NaMgAsO4 (space group I-4, no. 82) was studied in SevenNet-0 (machine-learned potential), where its Hill shear modulus equals 17.85 GPa, its Young's modulus (Voigt–Reuss–Hill average) equals 46.86 GPa, its C11 equals 68.17 GPa, its C12 equals 27.19 GPa, its C13 equals 33.66 GPa and its C33 equals 51.88 GPa. SrY2H8 (space group P4/mmm, no. 123) was studied in r²SCAN, where its Hill shear modulus equals 28.96 GPa, its Young's modulus (Voigt–Reuss–Hill average) equals 71.03 GPa, its C11 equals 89.01 GPa, its C12 equals 30.08 GPa, its C13 equals 19.59 GPa and its C33 equals 75.45 GPa.